At the HSE06//r²SCAN+rVV10 level, the reaction HCl(g) → HCl(surface, split or whole) on structurally rearranged amorphous SiO$_{2}$ carrying free OH groups after adsorbing 5.5 HCl molecules per square nanometer (1.45 nm² supercell) (remark: not checked against measurements; a rebuilt layer, which a real surface needn't reach; its edge-sharing tetrahedra may be unusually reactive; one patch of a glass that a learned potential made) shows a mean energy of reaction for building up this coverage from zero of -0.61 eV and a mean differential reaction energy over the coverage step from 4.1 per nm² to this coverage of -0.23 eV.
At the RPBE//r²SCAN+rVV10 level, the reaction HBr(g) → Br(surface) + 1/2 H2(g) on aluminum (110) surface, bare before adsorption, with 2.2 × 10¹⁴ Br atoms/cm² adsorbed (0.90 nm² supercell) (remark: r2SCAN+rVV10 missed its lab check) shows a mean energy of reaction for building up this coverage from zero of -1.30 eV.